Calculated properties

We ran DFT-HSE06 on NiPdO4 (P2/c) and found that its calculated least direct gap is 1.03 eV.
We ran DFT-HSE06 on BrCl₆Pb₂Tl (P2₁/m) and found that its calculated least direct gap is 2.51 eV.
We ran DFT-HSE06 on zinc gallium zirconium nitride (ZnGa₂ZrN₄) (R3m) and found that its calculated least direct gap is 3.16 eV, its density is 6.18 g/cm³ and its energy above competing phases is 21 meV/atom.
We ran DFT-HSE06 on thallium cadmium chloride (TlCdCl₃) (Pnma) and found that its calculated least direct gap is 4.29 eV.
When AlWN3 (Cc) is calculated with DFT-HSE06, the calculated least direct gap is 2.89 eV.
We ran DFT-HSE06 on F₈GeTh (P4/nbm) and found that its calculated least direct gap is 5.07 eV.
When lithium lead oxide (Li₂PbO₃) (C2/c) is calculated with HSE06+D3, the calculated least direct gap is 2.79 eV, the density is 7.37 g/cm³ and the energy above competing phases is -42 meV/atom.
When hafnium titanium oxide (HfTiO₄) (Cmm2) is calculated with DFT-HSE06, the calculated least direct gap is 4.47 eV.
We ran DFT-HSE06 on O₄TeZr (P2₁/c) and found that its calculated least direct gap is 4.92 eV.
When mercury palladium chloride (Hg₂PdCl₇) (P-1) is calculated with DFT-HSE06, the calculated least direct gap is 0.87 eV.
We ran DFT-HSE06 on lithium magnesium chloride (LiMgCl₃) (C2/m) and found that its calculated least direct gap is 6.81 eV.
We ran DFT-HSE06 on IOSc (C2/m) and found that its calculated least direct gap is 3.30 eV.
When copper rhodium tin sulfide (CuRhSnS₄) (Imma) is calculated with DFT-HSE06, the calculated least direct gap is 1.60 eV.
We ran DFT-HSE06 on zirconium tin oxide (ZrSnO₄) (Cmmm) and found that its calculated least direct gap is 3.89 eV.
When gold rhenium selenide (Au₂Re₃Se₆) (C2/c) is calculated with DFT-HSE06, the calculated least direct gap is 1.19 eV.
When TlNbOBr4 (C2) is calculated with DFT-HSE06, the calculated least direct gap is 2.10 eV.